First-principles data

| crystal | space group | case | theory | work function Φ [eV] |
|---|---|---|---|---|
| TaZn2Al | P4/mmm | (110)-oriented surface | r²SCAN | 4.27 |
| V5B6 | Cmmm | (131)-oriented surface | r²SCAN | 4.67 |